{"compound": "Ba3SrZn2As2Sb2", "space_group": "Pm", "method": "DFT (r2SCAN)", "remark": "doubtful", "electron effective mass [m_e]": 0.27}